Simulation summary

LiV2O5 in P21/m, no. 11 by r²SCAN+U → density ρ 3.55 g/cm3, decomposition energy (negative if stable) 44 meV per atom
KLaTi2O6 in I-42m, no. 121 by r²SCAN+rVV10 → density ρ 5.21 g/cm3, decomposition energy (negative if stable) 42 meV per atom, cohesion energy 6.59 eV per atom
LaRh2P2 in P4/nmm, no. 129 by DFT (r2SCAN) → density ρ 7.96 g/cm3, decomposition energy (negative if stable) 2 meV per atom, cohesion energy 5.55 eV per atom, D(EF) 0.50 per eV per atom
KMoF4 in P4/mbm by DFT-PBE → density ρ 3.33 g/cm3, decomposition energy (negative if stable) 123 meV per atom, cohesion energy 4.39 eV per atom
Rb4NaYO4 in I222 by DFT (r2SCAN) → density ρ 3.95 g/cm3, cohesion energy 3.79 eV per atom
Ti5AlSn2 in I4/mcm, no. 140 by DFT (r2SCAN) → density ρ 5.78 g/cm3, decomposition energy (negative if stable) -13 meV per atom, cohesion energy 4.60 eV per atom, D(EF) 0.87 per eV per atom
SrLa2O4 in Pm, no. 6 by DFT (r2SCAN) → density ρ 5.97 g/cm3, cohesion energy 6.43 eV per atom
CsAg in Pm-3m, no. 221 by DFT (r2SCAN) → density ρ 4.58 g/cm3, cohesion energy 1.67 eV per atom, D(EF) 0.025 per eV per atom
orthorhombic Li2NiO2 by r²SCAN+rVV10 → density ρ 3.81 g/cm3, decomposition energy (negative if stable) -13 meV per atom, cohesion energy 4.47 eV per atom
Nb2Mn2FeB2 in Pmmn, no. 59 by DFT (r2SCAN) → density ρ 7.19 g/cm3, decomposition energy (negative if stable) 34 meV per atom, cohesion energy 5.65 eV per atom, D(EF) 0.37 per eV per atom
Tl2TeBr6 in Fm-3m, no. 225 by r²SCAN+rVV10 → density ρ 5.77 g/cm3, decomposition energy (negative if stable) 15 meV per atom, cohesion energy 2.44 eV per atom
Na4CrSeCl3 in P4/nmm by DFT (r2SCAN) → density ρ 2.79 g/cm3, decomposition energy (negative if stable) 71 meV per atom, cohesion energy 3.21 eV per atom
La4BiO4Cl in Cmmm, no. 65 by r²SCAN+rVV10 → density ρ 6.56 g/cm3, decomposition energy (negative if stable) -23 meV per atom, cohesion energy 6.46 eV per atom
LiCu(CN)2 in P31m, no. 157 by DFT (r2SCAN) → density ρ 2.72 g/cm3, decomposition energy (negative if stable) 283 meV per atom, cohesion energy 5.08 eV per atom
elemental selenium (Se) in P-3m1, no. 164 by DFT-PBE → density ρ 5.00 g/cm3, decomposition energy (negative if stable) 172 meV per atom, cohesion energy 2.46 eV per atom; vs measured: Se (P3121): cohesive energy = 54.3 kcal/mol; Se (hexagonal-rhombohedral (grey, metallic), P3121): density = 4.82 g/cm³
Se6Br3Cl in P1, no. 1 by r²SCAN+D4 → density ρ 4.24 g/cm3, decomposition energy (negative if stable) 29 meV per atom
LiNiFe2O4 in P1, no. 1 by r²SCAN+U → density ρ 5.37 g/cm3, decomposition energy (negative if stable) 54 meV per atom
LiScSiO4 in C2/m, no. 12 by DFT (r2SCAN) → density ρ 2.54 g/cm3, decomposition energy (negative if stable) 183 meV per atom, cohesion energy 6.13 eV per atom
Li3La2Bi3 in R-3m, no. 166 by r²SCAN+rVV10 → density ρ 7.05 g/cm3, decomposition energy (negative if stable) -1 meV per atom, cohesion energy 3.61 eV per atom, D(EF) 0.00 per eV per atom
YAuSb in F-43m, no. 216 by DFT (r2SCAN) → density ρ 8.71 g/cm3, decomposition energy (negative if stable) 190 meV per atom, cohesion energy 4.17 eV per atom, D(EF) 0.69 per eV per atom
YNi5Ge2Si in Cmcm, no. 63 by DFT (r2SCAN) → density ρ 7.32 g/cm3, decomposition energy (negative if stable) 53 meV per atom, cohesion energy 4.96 eV per atom, D(EF) 0.55 per eV per atom
NaCl-type barium monoselenide by r²SCAN+rVV10 → density ρ 4.98 g/cm3, decomposition energy (negative if stable) -340 meV per atom, cohesion energy 4.86 eV per atom; vs measured: density = 5.02 g/cm³ (cubic, 298 K), cohesive energy = 191 kcal/mol (298 K)
CsLiZn2Br6 in P1, no. 1 by r²SCAN+rVV10 → density ρ 4.15 g/cm3, decomposition energy (negative if stable) -11 meV per atom, cohesion energy 2.87 eV per atom
CsCl-type LuZn by DFT (r2SCAN) → density ρ 9.63 g/cm3, cohesion energy 3.28 eV per atom, D(EF) 0.626 per eV per atom